Computed values

compound & symmetry & case & method & remark & result \\
\hline
Sc1 Ti5 & P$\bar{6}$2m & - & PET-OMAD-S (machine-learned potential) & - & bulk elastic modulus 90 GPa \\
Te1 Zr2 & P6$_{3}$/mmc & on the lattice of Zr2Se & DFT-HSE06 & without LO-TO splitting & ω$_{max}$(Γ) 296 cm⁻¹ \\